Computed values

MS0 run on Sn3In2Ni3 in R-3m finished: average DOS within approximately ±0.2 eV of the Fermi level = 0.489 states/eV per atom